Computed values

BiAsS3, sheet, on the lattice of BiSbS3 by PBE+D3(BJ) → calculated minimum direct band gap 0.942 eV
zinc-blende AlP, uniaxial strain ∥ [001]: +1.5%, transverse dimensions constant by hybrid DFT (HSE06) → calculated minimum direct band gap 4.174 eV; vs expt.: unstrained AlP (zincblende, F-43m): smallest direct gap = 3.62 eV (300 K, excitonic gap, photoluminescence)